First-principles data

the reaction MoOF2* → MoOF* + F* on Mo(111); harmonic transition-state theory on r2SCAN+rVV10//rev-vdW-DF2 (remark: the same calculation in rev-vdW-DF2 missed its lab check on barriers); log10 of the forward rate coefficient in s⁻¹ at 200 °C: 9.7; log10 of the forward rate coefficient in s⁻¹ at 300 °C: 10.3; log10 of the forward rate coefficient in s⁻¹ at 400 °C: 10.7; 300 °C reverse rate constant per site at unit coverages, log10(k/s⁻¹): 11.5
the reaction NH3* → NH2* + H* on Ru(0001) precovered with 1.9 (EtCp) per nm², 1.59 nm² cell; harmonic transition-state theory on r2SCAN+rVV10//rev-vdW-DF2 (remark: the same calculation in rev-vdW-DF2 missed its lab check on clean surfaces' barriers); log10 of the forward rate coefficient in s⁻¹ at 200 °C: 2.8; log10 of the forward rate coefficient in s⁻¹ at 300 °C: 4.6; log10 of the forward rate coefficient in s⁻¹ at 400 °C: 5.9; 300 °C reverse rate constant per site at unit coverages, log10(k/s⁻¹): 0.7; log10 γ (reaction probability per gas-phase collision with the surface, no blocking by the layer, 300 °C): -3.9